An O–Hf defect pair (O_i–Hf_Si) in β-silicon nitride (most stable configuration of each charge state) was studied in hybrid DFT (HSE06) (remark: not checked against measurements), where its (0/-2) charge transition level above the VBM at -1.5% hydrostatic volume change equals 2.328 eV, its (0/-2) charge transition level above the VBM at +1.5% hydrostatic volume change equals 2.314 eV, its defect level E(0/-2) − E_v, (001) biaxial strain of +2% equals 2.221 eV, its defect level E(0/-2) − E_v in the most stable orientation, uniaxially stressed along [100] to -1% strain equals 2.293 eV and its defect level E(0/-2) − E_v in the most stable orientation, uniaxially stressed along [100] to +1% strain equals 2.271 eV.

The C–vacancy pair (VGe–CGe) in diamond-cubic germanium [Fd-3m] (most stable configuration of each charge state) was studied in hybrid DFT (HSE06) (remark: the spin is unsure), where its (0/-1) charge transition level above the VBM at -1.5% hydrostatic volume change equals 0.172 eV, its (0/-1) charge transition level above the VBM at +1.5% hydrostatic volume change equals 0.168 eV, its (0/-1) transition level above the valence band maximum under -2% biaxial (001) in-plane strain, for the lowest-energy orientation equals 0.204 eV, its (0/-1) transition level above the valence band maximum under +2% biaxial (001) in-plane strain, for the lowest-energy orientation equals 0.047 eV, its defect level E(0/-1) − E_v in the most stable orientation, uniaxially stressed along [110] to -1% strain equals 0.187 eV and its defect level E(0/-1) − E_v in the most stable orientation, uniaxially stressed along [110] to +1% strain equals 0.150 eV.